hydroxylated monoclinic HfO2(-111), with 2.3 terminal OH and 2.3 bridging OH per nm², O atom (bonded to Mo) of intact adsorbed MoOCl4, coverage 0.76 per nm² by r²SCAN ΔSCF on r²SCAN+rVV10 geometries (remark: not checked against measurements; partly dissociated, with a bond stretched by over 18%; a bond of the surface opens; less sure, as electrons probably drifted into a level that the hole pulls down) → O 1s CLS vs. Mo-bonded O in gas-phase MoOCl4 -2.38 eV, screening contribution to the O 1s binding energy shift with respect to O bound to Mo in gaseous MoOCl4 -1.41 eV
amorphous InGaZnO4 of low density (4.75 g/cm³), O atom (neighbours Zn at 1.89 Å (which has 4 O), Zn at 2.01 Å (4 O), In at 2.07 Å (5 O)), defect-free, quenched sample 7 by r²SCAN ΔSCF (remark: not checked against measurements; a learned potential made the glass) → O 1s binding energy relative to the average for oxygen in the defect-free film -0.59 eV
amorphous SiO2 with an amorphous HfO2 overlayer, O atom (bonded to 3 Hf at 1.99 to 2.07 Å; 3.7 Å from the defect's centre; 3.3 Å into the amorphous HfO2 from the interface) at an O vacancy (charge 0; 5.5 Å into the amorphous HfO2 from the interface) in a stack by HSE06 ΔSCF (remark: atoms' shifts narrowly missed their lab check; one small model of the interface) → O 1s CLS vs. mean BE inside defect-free a-HfO2 -0.39 eV
a-SiO2 (4.1 OH/nm²), O atom (in C2F3O2; bonded to C; accepting an H bond from O) of the adsorbed product of the step OH* + CF3COOH → O2CCF3* + H2O, at a coverage of 0.69/nm² by r²SCAN ΔSCF on r²SCAN+rVV10 geometries (remark: not checked against measurements; one small patch, and a learned potential made the glass; the surface is metastable, as it has a lower form; the product may have lower forms) → O 1s CLS vs. C-bonded O in gas-phase CF3COOH -0.52 eV, O 1s initial-state shift vs. C-bound O in CF3COOH(g) 0.53 eV, screening contribution to the O 1s binding energy shift with respect to O bound to C in gaseous CF3COOH -1.05 eV
SiO2/Si(111) stack, O atom (bonded to 2 Si at 1.60 to 1.75 Å with an angle of 116°; 2.3 Å from the defect's centre; 1.0 Å into the amorphous SiO2 from the interface) at interstitial H (charge -1; 0.6 Å into the amorphous SiO2 from the interface) in a stack by PBEsol ΔSCF on HSE06 geometries (remark: atoms' shifts narrowly missed their lab check; one small model of the interface) → O 1s CLS vs. mean BE inside defect-free a-SiO2 -2.30 eV, initial-state contribution to the O 1s core-level shift relative to the mean line position inside defect-free amorphous SiO2 -1.02 eV, O 1s final-state shift, referenced to the mean peak position in the interior of the pristine amorphous SiO2 -1.28 eV
amorphous HfO2 on monolayer MoS2, O atom (bonded to 1 H at 0.97 Å and 1 Hf at 1.93 Å with an angle of 124°; 1.4 Å into the amorphous HfO2 from the interface) in a stack by HSE06 ΔSCF on HSE06+D3(BJ) geometries (remark: atoms' shifts narrowly missed their lab check; one small model of the interface) → O 1s binding energy shift relative to the average inside the amorphous HfO2 0.09 eV
amorphous indium gallium zinc oxide with an atomic ratio of In:Ga:Zn = 1:1:4, O atom (neighbours Ga at 1.86 Å (which has 4 O), Zn at 1.94 Å (4 O), In at 2.21 Å (5 O); 2.61 Å from the defect) at an O vacancy (charge +2; the missing O was bonded to 2 In and 2 Zn; nearest metals Zn at 2.4 Å, In at 2.4 Å, In at 2.4 Å, Zn at 2.9 Å and Zn at 3.4 Å) by LAK ΔSCF on r²SCAN geometries (remark: not checked against measurements; a learned potential made the glass; without the cell's charged background, about 0.2 eV higher per unit of positive charge) → O 1s binding energy relative to the average for oxygen in the defect-free film 0.68 eV
bare wurtzite ZnO(10-10), O atom (in MoO2; bonded to Mo, and to Zn of the surface; one of 2 alike) of the adsorbed product of the step MoO2Cl* → MoO2* + Cl* (earlier: MoO2Cl2 dissociates at its bond to Cl), coverage 0.75 per nm² by HSE06 ΔSCF on r²SCAN+rVV10 geometries (remark: not checked against measurements; the product may have lower forms) → O 1s CLS vs. Mo-bonded O in gas-phase MoO2Cl2 -3.28 eV
Al2O3 on (0001)-oriented Al0.25Ga0.75N, O atom (bonded to 3 Al at 1.74 to 1.93 Å; 3.1 Å from the defect's centre; 1.2 Å into the amorphous Al2O3 from the interface at the N face (000-1) of Al0.25Ga0.75N) at an O vacancy with added 2 F (charge 0; 1.2 Å into the amorphous Al2O3 from the interface at the N face (000-1) of Al0.25Ga0.75N) in a stack by PBEsol ΔSCF on HSE06 geometries (remark: atoms' shifts narrowly missed their lab check; one small model of the interface; the glass has partly ordered) → O 1s BE shift vs. the same atom without the defect -0.54 eV, initial-state contribution to the O 1s core-level shift relative to the same atom without the defect -0.56 eV, O 1s chemical shift due to final-state effects, relative to the same atom in the defect-free system 0.02 eV
amorphous indium gallium zinc oxide with an atomic ratio of In:Ga:Zn = 2:3:1, O atom (neighbours Zn at 1.97 Å (which has 4 O), Zn at 2.05 Å (6 O), In at 2.08 Å (6 O), In at 2.09 Å (5 O)), quenched sample no. 1, free of defects by HSE06 ΔSCF on r²SCAN geometries (remark: not checked against measurements; a learned potential made the glass) → O 1s binding energy relative to the average for oxygen in the defect-free film -0.56 eV
amorphous In-Ga-Zn oxide (In:Ga:Zn = 4:1:1), O atom (neighbours In at 2.06 Å (which has 5 O), In at 2.10 Å (5 O), In at 2.13 Å (5 O); 2.61 Å from the defect) at an O vacancy (charge 0; the missing O was bonded to 2 In and 2 Ga; nearest metals Ga at 1.5 Å, Ga at 1.7 Å, In at 2.3 Å, In at 2.4 Å and Ga at 3.4 Å) by r²SCAN ΔSCF (remark: not checked against measurements; a learned potential made the glass; the structure isn't a minimum in HSE06) → O 1s binding energy relative to the average for oxygen in the defect-free film -0.13 eV
bare (0001)-oriented ruthenium surface, O atom (in C4CrO4; bonded to C, and to Ru of the surface; O-C 1.22 Å, O-surface Ru 2.19 Å) of reacted Cr(CO)6 (split into C4CrO4 (on Ru) and 2 × CO (on Ru)), at a coverage of 0.99/nm² by r²SCAN ΔSCF on r²SCAN+rVV10 geometries (remark: not checked against measurements; other products may be lower) → O 1s binding energy shift relative to O bonded to C in gas-phase Cr(CO)6 (work function of the adsorbate-free surface added) -3.99 eV, O 1s BE shift, initial-state part (adsorbate-free surface WF added, reference: O bonded to C in gas-phase Cr(CO)6) -0.95 eV, screening term in ΔE_B(O 1s) relative to C-bound O in Cr(CO)6(g), with the adsorbate-free work function φ added to the Fermi-referenced E_B -3.04 eV
amorphous indium gallium zinc oxide with an atomic ratio of In:Ga:Zn = 1:2:1, O atom (neighbours Ga at 1.84 Å (which has 5 O), Ga at 1.85 Å (4 O), Zn at 2.16 Å (5 O), Zn at 2.44 Å (5 O)), quenched sample no. 1, free of defects by r²SCAN ΔSCF (remark: not checked against measurements; a learned potential made the glass) → O 1s binding energy relative to the average for oxygen in the defect-free film -0.11 eV
a-Al2O3 between two Mo(110) contacts (6.2 extra O/nm²), O atom (bonded to 1 Al at 1.81 Å and 2 Mo at 1.97 to 2.06 Å; 2.5 Å from the defect's centre; 1.3 Å outside the electrode's outer plane) at a Mo vacancy (0.3 Å outside the electrode's outer plane) in a stack by PBEsol ΔSCF on r²SCAN geometries (remark: atoms' shifts narrowly missed their lab check; one small model of the interface; the stack has a lower, rebuilt form) → O 1s BE shift vs. the same atom without the defect -0.73 eV, initial-state contribution to the O 1s core-level shift relative to the same atom without the defect -0.76 eV, O 1s chemical shift due to final-state effects, relative to the same atom in the defect-free system 0.03 eV
rutile (TiO2), zinc substituting for titanium (Zn_{Ti}), charge -2, atom: O with 2 Ti at 1.87 to 1.88 Å and 1 Zn at 2.07 Å, 2.1 Å from the defect by HSE06 ΔSCF on r²SCAN geometries (remark: such values missed their lab check) → ΔE_B(O 1s) relative to the perfect crystal -0.25 eV
amorphous In-Ga-Zn oxide (In:Ga:Zn = 5:1:6), O atom (neighbours In at 2.09 Å (which has 4 O), In at 2.31 Å (4 O), In at 2.31 Å (6 O), In at 2.43 Å (6 O); 2.53 Å from the defect) at an O vacancy holding one H (charge +1; as H on metal; the missing O was bonded to 2 In and 2 Zn; nearest metals Zn at 1.9 Å, In at 2.0 Å, In at 2.2 Å, Zn at 2.4 Å and Zn at 3.0 Å) by HSE06 ΔSCF on r²SCAN geometries (remark: not checked against measurements; a learned potential made the glass; without the cell's charged background, about 0.2 eV higher per unit of positive charge) → O 1s binding energy relative to the average for oxygen in the defect-free film 0.17 eV